First-principles data

YAg9Bi2 (P-1), neutral Ag-on-Bi antisite, 36-atom cell, from the pure elements by r2SCAN meta-GGA → formation enthalpy 0.30 eV